1. CoZr2Sc (Pnma): HSE06 (remark: doubtful: it includes the strain energy of another functional's geometry) ΔH_f -0.05 eV per atom
2. Ta2Pb2O7 (C2/m): SevenNet-l3i5 (machine-learned potential) ΔH_f -2.23 eV per atom
3. LaTe2S (Cmcm): HSE06+D3(BJ) (remark: doubtful: it includes the strain energy of another functional's geometry) ΔH_f -1.55 eV per atom
4. ordered Y2Sn0.5Si0.5S (I-4m2): LDA (remark: doubtful: it includes the strain energy of another functional's geometry) ΔH_f -1.48 eV per atom
5. NiIr2Sc3 (P4/mmm): PET-OMat-S (machine-learned potential) ΔH_f -0.85 eV per atom
6. CaLa2RhS5O (P1): PBEsol ΔH_f -1.77 eV per atom
7. Ag2CoRu (P-3m1): r2SCAN ΔH_f 0.40 eV per atom
8. Pt5Rh4 (I4/mmm): r2SCAN ΔH_f -0.02 eV per atom
9. W6Si3CN2 (P2): r2SCAN ΔH_f 0.03 eV per atom
10. Hf2BC3 (Imm2): RPA@r²SCAN ΔH_f -0.09 eV per atom
11. GaRu4V2Si (P4_2/mmc): optB88-vdW (remark: doubtful: it includes the strain energy of another functional's geometry) ΔH_f -0.41 eV per atom
12. Ga3AlAuCu3Zr4 (R3m): r2SCAN ΔH_f -0.48 eV per atom
13. V2ZrHfC3N (P2/m): r2SCAN ΔH_f -1.00 eV per atom
14. Ru3IrO8 (Immm): r²SCAN+rVV10 ΔH_f -1.18 eV per atom
15. Pt4Cu3AgBi8 (P-3m1): PET-MAD-S 1.6 (machine-learned potential) ΔH_f -0.12 eV per atom
16. ordered Mg0.125Zn0.875S0.5Se0.5 (P3m1): r2SCAN ΔH_f -0.99 eV per atom
17. Cd4ZnBeTe6 (Cm): AM05 (remark: doubtful: it includes the strain energy of another functional's geometry) ΔH_f -0.38 eV per atom
18. L21 Mn2TiGe: PBEsol ΔH_f -0.41 eV per atom
19. Ga3Mo3B (Imm2): r2SCAN ΔH_f 0.18 eV per atom
20. ordered Mg0.5Cd0.5Se0.25Te0.75 (Pm): r2SCAN ΔH_f -0.87 eV per atom
21. Al6Ga2Co (P-62m): HSE06 (remark: doubtful: it includes the strain energy of another functional's geometry) ΔH_f -0.12 eV per atom
22. TaPtZn2 (P4mm): HSE06 (remark: doubtful: it includes the strain energy of another functional's geometry) ΔH_f -0.40 eV per atom
23. TiCuNi4 (R3m): r2SCAN ΔH_f -0.16 eV per atom
24. MoSeTe (P6_3mc): OFR2 (remark: doubtful: it includes the strain energy of another functional's geometry) ΔH_f -0.50 eV per atom
25. Pt2SnS2Se4 (C2/m), 2D form, 1 layer: optB86b-vdW (remark: doubtful: it includes the strain energy of another functional's geometry) ΔH_f -0.35 eV per atom
26. RuPrGe (P4/nmm): BEEF-vdW (remark: doubtful: it includes the strain energy of another functional's geometry) ΔH_f -0.66 eV per atom
27. Ge2PtS2Te2 (C2/m): PET-OMAD-S+D3(BJ) (machine-learned potential) (remark: doubtful: it relaxed to a cell whose proportions differ from the given one's by over 8%) ΔH_f -0.32 eV per atom
28. AlNi4Hf2Mg (P-3m1): r2SCAN ΔH_f -0.46 eV per atom
29. Ca3PBr2Cl (P4/mmm): mBEEF ΔH_f -2.13 eV per atom
30. Y8CoCu3S4 (Cm): PBEsol ΔH_f -1.21 eV per atom
31. ZrSnBr6 (C2/m), 2D form, 1 layer: LDA (remark: doubtful: it includes the strain energy of another functional's geometry) ΔH_f -1.40 eV per atom
32. ilmenite-type ZnGeO3 (R-3): HSE06 ΔH_f -1.68 eV per atom